A15 SnMo3, La_Mo center, 16.7% La by DFT-r2SCAN => average distance from the impurity site to the 14 nearest atoms 3.147 Å, ΔV_atom/V_atom 13.62 %
YGa5Al in P4/mmm, Ca substituting for Y, 25% Ca by DFT-r2SCAN => average distance from the impurity site to the 14 nearest atoms 3.103 Å, ΔV_atom/V_atom 0.161 %
Mg5PtZn4 in P4/mmm, Al substituting for Mg (next to 6 Mg and 8 Zn), 1 in 20 by DFT-r2SCAN => average distance from the impurity site to the 14 nearest atoms 2.967 Å, ΔV_atom/V_atom -0.377 %
intermetallic Mg2Au4AgZn in #123, In_Mg center (14-fold site), 1 in 8 by DFT-r2SCAN => average distance from the impurity site to the 14 nearest atoms 3.072 Å, ΔV_atom/V_atom 0.798 %
intermetallic Mo3Cr13 in #38, Fe_Cr center (site 3 of 7), 1 in 26 by DFT-r2SCAN (remark: doubtful: the cells may differ in a second way, such as a distortion that only some of them made, so their differences needn't come from the stated change) => average distance from the impurity site to the 14 nearest atoms 2.761 Å
intermetallic Mg6Ag5Sn in #71, Sb_Sn center, 1 in 4 by DFT-r2SCAN => average distance from the impurity site to the 14 nearest atoms 3.163 Å, ΔV_atom/V_atom 0.242 %
Cr3Si-type PtNb3, Pb_Nb center, 16.7% Pb by DFT-r2SCAN => average distance from the impurity site to the 14 nearest atoms 3.046 Å, ΔV_atom/V_atom 3.609 %
sodium calcium aluminum antimonide (Na3Ca3AlSb4) in #186, Bi_Ca center, 1 in 12 by DFT-r2SCAN (remark: doubtful: the result may have an error that comes from the set-up or the analysis) => average distance from the impurity site to the 14 nearest atoms 3.695 Å